With r²SCAN+rVV10, we obtain for the reaction N2H4(g) + C2H5* → N2H3* + C2H6(g) (exchange with a surface group; the molecule's H atom bonds to the surface group's C atom, and the rest of the molecule stays on the surface) at a surface Ga atom on otherwise clean GaN(10-10) (a neighbouring N bears H, 1.32 nm² cell) a ZPE contribution to the surface reaction barrier E_a, referenced to the adsorbed reactant of -0.13 eV, a ZPE(TS) − ZPE(separated reactants) of -0.06 eV, a zero-point correction to E_ads before reaction of 0.08 eV and a zero-point energy correction to the reaction energy from the separated reactants to the separated products of 0.01 eV.
Calculations on the reaction H2O(g) + C2H5* → OH* + C2H6(g) (exchange with a surface group; the molecule's H atom bonds to the surface group's C atom, and the rest of the molecule stays on the surface) at a surface In atom on H-terminated InN(0001) apart from the reaction site (H on three top atoms in four, a neighbouring In bears H, 1.30 nm² cell) with r²SCAN+rVV10 yield a ZPE contribution to the surface reaction barrier E_a, referenced to the adsorbed reactant of -0.12 eV, a ZPE(TS) − ZPE(separated reactants) of -0.02 eV, a zero-point correction to E_ads before reaction of 0.10 eV and a zero-point energy correction to the reaction energy from the separated reactants to the separated products of 0.06 eV.